Simulation summary

1. Sc5AlN6 [P2/m]: LAK calculated energy band gap 0.77 eV
2. Cd5S3Se2 [R3m], neutral S vacancy (site 1 of 3), 30-atom cell: DFT (PBE) mean outward NN displacement Δr around the defect -0.235 angstrom, largest displacement magnitude among host-lattice atoms 0.729 angstrom
3. Hf3ZrTi2N6 [P2/m]: DFT (PBEsol) N(E) within ~0.4 eV of E_F 0.362 states/eV per atom
4. NbSi2, (0001)-oriented film, thickness ≈ 9 Å, Ta substituted for the outermost Nb: WC N(E) within ~0.2 eV of E_F 0.767 states/eV per atom
5. wurtzite GaN (10-10) surface [P63mc], t_film = 8.4 Å: PET-OMat-S (machine-learned potential) specific surface energy 1.57 J/m²
6. In2NbVO6 [R-3]: DFT (PBEsol) magnetization M 0.16 μB per atom
7. Ga5AlPAs5 [Pm], neutral arsenic vacancy (V_As) (site 5 of 5), supercell of 24 atoms: r2SCAN meta-GGA calculated electronic gap between occupied and empty levels 0.000 eV
8. zinc-blende GaSb (110) surface, t_film = 4.4 Å: HSE06 hybrid DFT CBM depth below vacuum 3.65 eV [measured: electron affinity = 4.06 eV (single crystal, (110) face, photoelectric threshold minus gap)]
9. BaCd2P2 [P-3m1], substitutional tin on the phosphorus site (Sn_P), substitution level 1/12: r2SCAN meta-GGA substitution energy E_sub 1.90 eV
10. PbSi4C5 [R3m], neutral silicon vacancy (V_Si) (site 4 of 4), supercell of 30 atoms: DFT (PBE) (remark: doubtful: the moment doesn't fit the electron count, so bands are partly filled on this k-mesh) M_tot per cell 1.714 μB, max. atomic spin moment m_s 0.224 μB
11. WMo3Se3S3Te2 [Pm], neutral sulfur on the selenium site (S_Se) (site 3 of 3), supercell of 24 atoms: PBE+D3(BJ) mean outward NN displacement Δr around the defect -0.025 angstrom, largest displacement magnitude among host-lattice atoms 0.038 angstrom
12. Ga3N2As (100) surface [Imm2], t_film = 3.4 Å: DFT (PBEsol) ionization potential 5.60 eV
13. L12 Ni3Mn [Pm-3m], (111) surface, 8.1 Å film: DFT (PBEsol) average nearest-neighbour interatomic distance 2.446 angstrom, distance between the top and bottom atomic planes of the slab 6.188 angstrom, smallest interatomic separation 2.440 angstrom
14. KNaAl2Te4 [I422]: DFT (PBEsol) E_form -0.70 eV/atom
15. ScIn3O6 [R3]: GW (G0W0 from PBEsol) calculated energy band gap 3.42 eV
16. stannite-type CuZn2InSe4, neutral selenium vacancy (V_Se), vs. pure elements, 32 atoms/cell: DFT (PBEsol) formation energy 2.57 eV
17. MgCu2SnSe4 [C2/m]: DFT (PBEsol) N(E) within ~0.2 eV of E_F 0.410 states/eV per atom
18. Ti4VCrC4 [P-1], S substituting for C (next to 2 Cr, 3 Ti and 1 V), 1 in 12: DFT-LDA lattice parameter a 3.007 angstrom, b 5.195 angstrom, cell parameter along the c axis 7.277 angstrom, average distance from the dopant site to its 6 nearest neighbors 2.230 angstrom, relative change in volume per atom 3.035 %
19. Ta3GeSi5 [C2], (001) surface, 6.6 Å film: r2SCAN meta-GGA (remark: doubtful: it includes the strain energy of another functional's geometry) specific surface energy 2.50 J/m²
20. SnGe2SeTe2 (11-20) surface [P3m1], t_film = 8.4 Å: GLLB-SC calculated energy band gap 1.33 eV
21. BaTaO3 [Pm-3m]: DFT (PBEsol) volume 13.6 Å³ per atom
22. Sb2SeTe2 [R3m], ultrathin sheet, 3-layer: HSE06 hybrid DFT (remark: doubtful) CBM depth below vacuum 4.09 eV
23. WAl5 [P6322]: DFT-LDA E_form -0.17 eV/atom
24. PtSeTe [P3m1], ultrathin sheet, 4-layer: DFT (PBE) N(E) within ~0.2 eV of E_F 0.299 states/eV per atom
25. IrCo [R-3m]: DFT-LDA N(E) within ~0.2 eV of E_F 1.333 states/eV per atom, mean Fermi velocity ⟨v_F⟩ 4.208 10⁵ m/s, spin polarization near E_F -0.04 %, max. atomic spin moment m_s 0.969 μB
26. W2MoS4Se2, substitutional iron on the tungsten site (Fe_W) (next to 6 S) in a sheet, doped with 16.7% iron: r2SCAN meta-GGA CBM depth below vacuum 4.85 eV
27. Sr2Fe4P3Br3 [Amm2]: r2SCAN meta-GGA N(E) within ~0.4 eV of E_F 0.396 states/eV per atom, spin polarization near E_F -30.70 %, max. atomic spin moment m_s 2.840 μB
28. MgCuAl2, (001)-oriented film, thickness ≈ 14 Å, Ge substituted for the outermost Al: DFT (PBE) N(E) within ~0.2 eV of E_F 0.302 states/eV per atom
29. TaPt3 (100) surface [Pmmn], t_film = 4.6 Å: r2SCAN meta-GGA electron work function 5.37 eV
30. TiGeSi [Fdd2], Zn substituting for Si, 1 in 12: r2SCAN meta-GGA (remark: doubtful: it includes the strain energy of another functional's geometry) substitution energy E_sub 0.61 eV
31. LiZn3SbO6 [R-3c], substitutional cadmium on the lithium site (Cd_Li), substitution level 1/4: DFT (PBE) calculated largest energy gap near the Fermi level 1.076 eV, calculated electronic gap between occupied and empty levels 0.000 eV
32. MgCdHgZnS4 [P3]: DFT-LDA hole effective mass m_h* harmonically averaged over directions 0.359 m_e